Within GGA-PBEsol, TiNb4 (R-3m) is found to have a density of states N(E) averaged over approximately E$_F$ ± 0.2 eV of 1.511 states/eV per atom, a modulus of rigidity (Hill average) of 38.72 GPa, a Young's modulus (Voigt–Reuss–Hill average) of 107.8 GPa, an elastic stiffness constant C$_{11}$ of 217.6 GPa, an elastic stiffness constant C$_{12}$ of 135.9 GPa and an elastic stiffness constant C$_{13}$ of 144.2 GPa.